Calculated properties

HSE run on three-coordinate oxygen vacancy neighboring scandium in the polar HfO2 polymorph at a relative chemical potential Δμ(O) of −3 eV finished: trap depth E_t for the first electron = 2.11 eV, E_rel (first electron) = 1.13 eV, E_bind = 0.928 eV
HSE run on three-coordinated O vacancy next to the Sc dopant in ZrO2 (Δμ(O) = −4 eV) finished: trap depth E_t for the first electron = 1.33 eV, vertical trap depth of the first electron = 2.34 eV, effective correlation energy U_eff = 0.584 eV, E_bind = 0.820 eV
VASP (PBEsol, Makov-Payne) run on Ga–vacancy complex in Y2O3 with the vacancy on an adjacent fourfold site at Δμ(O) = −3 eV finished: trap depth E_t for the first electron = 1.60 eV, vertical trap depth of the first electron = 2.63 eV